| crystal | space group | case | theory | result |
|---|---|---|---|---|
| MgZrN2 | R-3m, no. 166 | neutral N vacancy (VN), N-rich limit | r²SCAN | E_form 3.7 eV |
| kyanite-type Al2GeO5 | - | (101)-oriented surface | r²SCAN | γ_surf 1.5 J/m^2 |
| Sc5Ta3B4C6 | P3m1, no. 156 | - | r²SCAN | G-modulus 175 GPa; Young's modulus E 415 GPa |
| Ca4Fe14O25 | R32 | - | r2SCAN+U | heat of formation -2.0 eV per atom |